Calculated properties

crystal, symmetry, system, theory, remark, result
hydroxylated m-ZrO₂(1̄11) with 4.5 bridging OH/nm², -, "reaction Mo(MeCp)(CO)2(NO) → Mo(MeCp)(CO)(NO)* + CO (Mo(MeCp)(CO)2(NO) = dicarbonyl(methylcyclopentadienyl)(nitrosyl)molybdenum), at a gas pressure of 10 Pa, in a 1.33 nm² simulation cell", transition-state theory on rev-vdW-DF2//r²SCAN+rVV10, this method missed its lab check on sticking probabilities; a lower path may exist, "lg(k/s⁻¹) for the reaction starting from the adsorbed state, 250 °C 3.3"
electron-impact fragmentation of CH₂FI gas into the cation CHFI⁺ and the atomic anion H⁻, -, -, B2GP-PLYP-D3(BJ)//ωB97X-D3(BJ), not checked against measurements, thermodynamic threshold (T = 0 K) 11.68 eV
gas-phase reaction [YF3]2 → 2 YF3, -, -, a collision-limit estimate on ωB97M(2)//PBE0-D3(BJ), not checked against measurements, "maximum possible log10 k∞ at 200 °C, k∞ in s⁻¹ -9.8; maximum possible log10 k∞ at 300 °C, k∞ in s⁻¹ -4.9; maximum possible log10 k∞ at 400 °C, k∞ in s⁻¹ -1.5"
AlHF + F channel of gas-phase AlHF₂ dissociation, -, -, B2GP-PLYP-D3(BJ)//ωB97X-D3(BJ), not checked against measurements, BDE at 0 K 6.74 eV
α-Ti, P63/mmc, Ga on Ti's site, PBEsol, this method missed its lab check, "P_min, lowest principal value of the elastic dipole tensor P_ij (P > 0 for expansion) -2.9 eV; middle principal value of the elastic dipole tensor P_ij (positive = expands the crystal) -2.9 eV; largest eigenvalue of the defect force-dipole tensor (positive when the defect expands the lattice) -1.9 eV"
"disordered RuO2 layer on Ru(0001), with 3.8 OH per nm² (a model of ruthenium's native oxide) versus amorphous HfO2 with 6.7 OH per nm²", -, "initial uptake of tetrakis(dimethylamido)hafnium after the inhibitor (dimethylamino)trimethylsilane (100 Pa; a full layer wherever it stays), precursor partial pressure 10 Pa", transition-state theory on optB88-vdW//r²SCAN+rVV10 (no better than guessing on published processes), "r2SCAN+rVV10 missed its lab check on sticking probabilities; first steps on ideal surfaces, not a film's selectivity; one patch of a glass that a learned potential made; the limits are for a further step that takes 1 s or no time; this approach missed its lab check on selectivity; uptake on HfO2 is rough; uptake on oxidised Ru is rough", lower limit of log10 of the uptake rate on oxidized Ru over that on HfO₂ at 150 °C -11.4; lower limit of log10 of the uptake rate on oxidized Ru over that on HfO₂ at 250 °C -8.8; upper end of the estimated range of log10 of the oxidized Ru to HfO₂ uptake rate ratio at 150 °C 1.5; upper end of the estimated range of log10 of the oxidized Ru to HfO₂ uptake rate ratio at 250 °C 1.4
Si, -, Cd_{Si} center, DD-RSH-CAM, a charge may not be stable, lowest stable charge state q -2 e
gas-phase reaction TeBr2 + NH3 → TeBr(NH2) + HBr, -, -, PBE0-D3(BJ), -, "absolute value of the TS imaginary frequency 138 cm^-1; interatomic distance between nitrogen and hydrogen in the transition state, for the bond that breaks 1.063 Å; interatomic distance between tellurium and bromine in the transition state, for the bond that breaks 3.261 Å; forming Br-H bond length in the transition state 2.038 Å; forming Te-N bond length in the transition state 2.206 Å"
amorphous Ta2O5 with 4.7 OH per nm², -, "reaction [C6H6N]* + Ru(tmm)(CO)3 → [C6H6N]Ru(tmm)(CO)2* + CO (Ru(tmm)(CO)3 = tricarbonyl(trimethylenemethane)ruthenium) at a full inhibitor layer of aniline (bound by aniline + OH* → C6H6N* + H2O; 3.9 per nm²), less one molecule per cell,, 1.27 nm² cell", ωB97M-V//r²SCAN+rVV10, not checked against measurements; one patch of a glass that a learned potential made; the slab has a lower form, "final-state energy with products adsorbed, relative to reactants at infinite separation 1.02 eV; reaction energy to the fully separated products, referenced to the separated reactants 1.16 eV"
amorphous InGaZnO4 (cooled at 3 K/ps), -, "O atom (bonded to 1 In and 2 Ga; 2.84 Å from the defect) at an O vacancy (charge +2; the missing O was bonded to 2 In, 1 Ga and 1 Zn; nearest metals In at 2.0 Å, Zn at 2.1 Å, Ga at 2.3 Å, In at 2.8 Å and In at 2.8 Å)", LAK on r²SCAN geometries, such values missed their lab check; a learned potential made the glass; includes a lasting rearrangement of the glass, nuclear quadrupole coupling constant C_Q of ¹⁷O 5.52 MHz
oxygen vacancy near the interface of nitridation-treated SiO₂ on the polar surfaces of 4H-SiC, -, "0.4 Å into the amorphous SiO2 from interface 1, the Si face, (0001), of 4H-SiC against nitrided SiO2, total charge 0, reaction: Si-Si + H2O → Si-OH + H-Si", RPBE, one path at one site in one model; may include a change elsewhere in the stack; an end point may not be fully relaxed; not checked against measurements, "activation barrier in the forward direction 1.14 eV; activation energy for the reverse reaction, E_a,r 1.65 eV; ΔE_rxn -0.51 eV"
the gas-phase reaction SiHCl3 → SiHCl2 + Cl, -, -, ωB97M(2)//PBE0-D3(BJ), -, BDE_298 463.4 kJ/mol
"shorted parallel-plate capacitor made of (0001)-oriented WZ Al₀.₇₅Y₀.₂₅N and (111)-oriented, nitrogen-terminated NbN electrodes", -, "idealized single-domain stack with sharp interfaces, film of 8 cation planes with minority cations ordered in zigzag chains, its in-plane lattice imposed on NbN (NaCl prototype)", LDA on r²SCAN+rVV10 geometries, not checked against measurements; the electrode is strained by up to 7.4%; an electrode reconstructed, electric field in the film perpendicular to the interfaces (positive in the polarisation direction) -1.5 MV/cm
chd adsorbed on Ru(0001) precovered with 1.9 (EtCp) per nm², -, "1.59 nm² cell, chd: 1,3-cyclohexadiene", RPBE//rev-vdW-DF2, the same calculation in rev-vdW-DF2 missed its lab check on clean surfaces; the clean surface's cell may differ in width, change in E_ads with respect to the pristine surface (positive = less strongly bound) 0.58 eV
PdSi, Pnma, "jump of one host Si atom into a neighboring Si vacancy, 2.76 Å jump with fractional vector -0.35, -0.5, -0.14", LAK + a wind-force scattering model, the same calculation in r2SCAN missed its lab check; its sign is often wrong in transition metals, wind effective charge–resistivity product K for current along the hop direction (negative if the atom is pushed with the electrons) -159 micro-ohm cm
diamond (C), -, "Bᵢ center, charge state -1, free-carrier scattering neglected", HSE06 (partly with r²SCAN force constants) + T-matrix and Boltzmann transport, "the same calculation in r2SCAN missed its lab check on dopants that give free carriers; from a small supercell, whose images affect the defect strongly", defect concentration for a 10% reduction in lattice thermal conductivity at 300 K 2.3e+18 per cm³; defect concentration for a 50% reduction in lattice thermal conductivity at 300 K 3.6e+19 per cm³